{"compound": "perovskite-type SrZrO3 in which barium replaces 4 of the strontium atoms in 8 formula units", "system": "one quasi-random cell, stress-free", "method": "HSE06 on r2SCAN+rVV10 geometries", "remark": "not checked against measurements", "energy relative to 0.5 perovskite SrZrO3 + 0.5 perovskite BaZrO3 [meV per formula unit]": 55.6}